compound  case  functional  remark  result
Si(110) surface with all other sites capped by H  band of the bend of SiH bonded to three Si (6 modes per cell) at the reacting site before the step SiH2Cl* → SiH* + HCl(g) (at two bonded surface atoms (Si-SiH2Cl and Si-H)), simulation cell of 1.3 nm²  DFT-PBEsol  not checked against measurements; rough, from few k-points  IR band intensity per simulation cell (sum over both field directions parallel to the surface) 1600 km/mol
amorphous SiO₂ with 4.1 OH/nm²  band of the antisymmetric deformation of CH3 bonded to Si (2 modes per cell) at the reacting site after the step O-H* + SiMe2(NMe2)2 → O-SiMe(NMe2)2* + CH4, simulation cell of 1.5 nm²  rev-vdW-DF2  not checked against measurements; one small patch, and a learned potential made the glass; the product may have lower forms  infrared intensity I⊥ (per cell, field perpendicular to the surface plane) 2.6 km/mol